{"compound": "LaZn₂GeC", "space_group": "Cmcm", "method": "DFT-r2SCAN", "density [g/cm³]": 6.711, "mean distance to the nearest neighbour [Å]": 2.243, "lattice constant a [Å]": 3.950, "lattice constant b [Å]": 12.16, "lattice constant c [Å]": 7.300, "mean distance from C to its 2 nearest neighbours [Å]": 1.965}